First-principles data

r2SCAN+rVV10 run on tetragonal (P42/nmc) Hf0.25Zr0.75O2 with La on 6.25% of the cation sites and compensating vacancies on 1.56% of the O sites, stress-free, one quasi-random Zr23Hf7La2O63 cell finished: effective coordination number of La = 7.2, mean bond length of La = 2.417 Å, effective coordination number of Zr = 6.6, mean bond length of Zr = 2.151 Å, effective coordination number of Hf = 6.4, mean bond length of Hf = 2.132 Å
r2SCAN+rVV10 run on antipolar Pbca phase of HfO2 with La substituted on 6.25% of the cation sites and 1.56% of the O sites vacant for charge compensation, film constrained in plane to the (001) net of the polar phase, biaxially strained by +3%, own lowest-energy orientation, alloy modeled by one Hf30La2O63 SQS finished: effective coordination number of La = 6.5, mean bond length of La = 2.412 Å, effective coordination number of Hf = 6.6, mean bond length of Hf = 2.149 Å, effective coordination number of O = 3.3, mean bond length of O = 2.153 Å